Simulation summary

BiSbTe₃, 2D sheet, -1.5% uniaxial strain in its plane, at right angles to a shortest lattice vector
functional: GGA-PBEsol
energy relative to the unstrained cell: 1.350 meV/atom
uniaxial stress, positive in tension: -0.829 N/m

Zn₃CdS₃Se (space group P3m1), +4.5% biaxial strain in the (0001) plane
functional: GGA-PBEsol
lattice constant a: 4.085 Å
lattice constant c: 12.53 Å
density: 4.436 g/cm³
mean distance to the nearest neighbour: 2.393 Å
shortest distance from S to its first shell of neighbours: 2.324 Å
longest distance from S to its first shell of neighbours: 2.530 Å

Ru₃Mo₃P₂ (space group Pm)
functional: GGA-PBE
density of states within about 0.2 eV of the Fermi level: 0.730 states/eV per atom

W2Se3S (space group Cm)
functional: r²SCAN+D3(BJ)
lattice constant a: 11.32 Å
lattice constant b: 6.532 Å
lattice constant c: 7.489 Å
density: 8.810 g/cm³
mean distance to the nearest neighbour: 2.466 Å
β of the conventional cell: 119.9 °

Al2RuFeO6 (space group C2/m)
functional: GGA-PBE
density: 4.208 g/cm³
mean distance to the nearest neighbour: 1.872 Å
lattice constant a: 5.824 Å
lattice constant b: 5.106 Å
lattice constant c: 8.161 Å
β of the conventional cell: 93.47 °

GeSi₂N₄ (space group Pm)
functional: GGA-PBE
mean electron mass: 0.40 m_e

Pt₄SeS₇, 2D sheet, +1% biaxial strain in its plane
functional: r2SCAN meta-GGA
mean electron mass: 0.69 m_e

cubic SrTiO3 (space group Pm-3m), +2.4% uniaxial strain along [111]
functional: GGA-PBEsol
energy relative to the unstrained cell: 5.641 meV/atom
uniaxial stress, positive in tension: 6.531 GPa

Zn2AsH (space group P4/mmm)
functional: GGA-PBE
bulk modulus: 77 GPa

SnMnAu₂S₄ (space group I4̄2m)
functional: GGA-PBEsol
energy of formation: -0.18 eV/atom

Cs2BiPO4 (space group C2)
functional: PBE+U
mean electron mass: 1.00 m_e

LiH2N (space group P42/ncm)
functional: MACE-MPA-0+D3(BJ) (machine-learned potential)
energy relative to the I-4 structure: 22.12 meV/atom

Zr2TiSiO8 (space group I-4m2)
functional: PBE+U
mean electron mass: 2.00 m_e

WP (tungsten phosphide) (space group P6̄m2)
functional: DFT-LDA
density of states within about 0.2 eV of the Fermi level: 0.368 states/eV per atom
mean Fermi velocity: 6.996 10⁵ m/s

AlGaSb₂ (space group R3m)
functional: GGA-PBEsol
lattice constant a: 4.344 Å
lattice constant c: 21.28 Å
density: 4.873 g/cm³
mean distance to the nearest neighbour: 2.655 Å

scheelite-type barium tungstate
functional: GGA-PBE
remark: doubtful: it includes the strain energy of another functional's geometry
energy relative to the Cmcm structure: -130.6 meV/atom

fcc platinum, +1.2% biaxial strain in the (111) plane
functional: LAK
theoretical band gap: 0.00 eV
experiment: unstrained Pt (Fm-3m): band gap = 0 eV (a metal, no gap)

zinc blende ZnS
functional: GGA-PBEsol
mean electron mass: 0.17 m_e
experiment: electron mass = 0.34 m_e (zincblende, average mass at zone centre)

MnNa₅SO₂ (space group P4/mmm)
functional: GGA-PBE
volume: 19.7 Å³/atom

Sn₃ZrS₈ (space group R3̄m), +1.6% uniaxial strain along [0001], other dimensions held
functional: AM05
theoretical band gap: 0.58 eV

SnTiSr₂O₆ (space group I4/m), +0.75% uniaxial strain along [001]
functional: GGA-PBEsol
remark: doubtful
hole mass (harmonic mean over directions): 1.737 m_e

β-AgLi (space group Pm3̄m)
functional: GGA-PBE
elastic constant C44: 30.45 GPa
Poisson's ratio (Hill average): 0.356

AgKO (space group R3m)
functional: MACE-MPA-0 (machine-learned potential)
energy of formation: -0.56 eV/atom

WGeO₄ (space group Pnna)
functional: GGA-PBE
mean electron mass: 2.65 m_e